Formula & Space group & System & Method & Remark & Ionization potential (IP) [eV] \\
\hline
ordered SnS$_{1.5}$Se$_{0.5}$ & Cm & two-dimensional structure, 1-layer & rev-vdW-DF2 & doubtful & 6.6 \\
BiSbSe$_3$ & R3m & two-dimensional structure, 2L & PBE+D3(BJ) & doubtful & 5.3 \\
indium(III) arsenide & - & (110)-oriented film, thickness ≈ 9 Å, N substituted for the outermost As & GGA-PBEsol & - & 4.9 \\
Bi$_2$Sb$_4$Se$_6$Te$_3$ & C2/m & two-dimensional structure, 2L & r2SCAN+D3(BJ) & - & 5.5 \\